Computed values

Compound & Symmetry & Case & Functional & Result \\
\hline
GeAs2Te4 & R-3m & In substituting for Ge, 1 in 4 & HSE06 hybrid DFT & calculated HOMO-LUMO gap 0.000 eV \\
monoclinic SnGe$_{9}$Si$_{2}$ & Cm, monoclinic & germanium-site arsenic (site 4 of 9), substituted fraction x = 1/27 & GFN1-xTB (tight binding) & calculated HOMO-LUMO gap 0.000 eV \\
triclinic H$_{2}$VSeO$_{5}$ & P$\bar{1}$, triclinic & - & DD-PBE0 & calculated HOMO-LUMO gap 3.720 eV; max. atomic spin moment m$_{s}$ 0.808 Bohr magnetons \\
monoclinic CaYAgS$_{3}$ & C2/m, monoclinic & sulfur-site arsenic (next to 4 Ag and 2 Y), substituted fraction x = 1/18 & DFT (PBEsol) & calculated HOMO-LUMO gap 0.000 eV \\
tetragonal ordered PbS$_{0.5}$Se$_{0.5}$ & P4/nmm, tetragonal & neutral selenium vacancy defect, 32-atom simulation cell & vdW-DF-cx & calculated HOMO-LUMO gap 0.000 eV \\
orthorhombic ordered ZnS$_{0.75}$Te$_{0.25}$ & Amm2, orthorhombic & tellurium-site antimony, substituted fraction x = 1/4 & SOGGA & calculated HOMO-LUMO gap 0.000 eV \\
monoclinic PbSnSSe & Cm, monoclinic & - & DFT (PBEsol) & calculated HOMO-LUMO gap 0.000 eV; calculated largest eigenvalue gap in the neighborhood of the Fermi level 0.371 eV \\
orthorhombic KGa$_{3}$ & F222, orthorhombic & neutral gallium vacancy defect (4-fold site), 24-atom simulation cell & DFT-LDA & calculated HOMO-LUMO gap 0.000 eV \\
LaCrO4 & P21/c, No. 14 & N replacing O (NO) (site 1 of 4), 1 out of 16 & HSE06 hybrid DFT & calculated HOMO-LUMO gap 2.303 eV; cell spin magnetic moment 3 Bohr magnetons; max. atomic spin moment m$_{s}$ 0.821 Bohr magnetons \\
monoclinic Rb$_{2}$CoI$_{4}$ & P2$_{1}$/m, monoclinic & neutral iodine vacancy defect (site 1 of 3), 28-atom simulation cell & DD-RSH-CAM & calculated HOMO-LUMO gap 4.050 eV; cell spin magnetic moment 11 Bohr magnetons; max. atomic spin moment m$_{s}$ 2.782 Bohr magnetons \\
tetragonal scheelite BiVO4 & I41/a & Nb substituting for Bi, 1 in 4 & HSE06 hybrid DFT & calculated HOMO-LUMO gap 1.383 eV; cell spin magnetic moment 2 Bohr magnetons; max. atomic spin moment m$_{s}$ 0.774 Bohr magnetons \\
ZnSnPSb & I212121 & O substituting for P, 1 in 8 & PBEsol+D3 & calculated HOMO-LUMO gap 0.000 eV \\